Simulation summary

We ran AM05 on In4Al4N2As3P3 in No. 8 (remark: doubtful: it includes the strain energy of another functional's geometry) and found that its ΔE_mix vs. Amm2 In2Al2NAs3 and Amm2 In2Al2NP3 is 6.479 meV atom⁻¹.
We ran AM05 on In4Al4N2AsP5 in No. 44 (remark: doubtful: it includes the strain energy of another functional's geometry) and found that its ΔE_mix vs. Amm2 In2Al2NAs3 and Amm2 In2Al2NP3 is 4.035 meV atom⁻¹.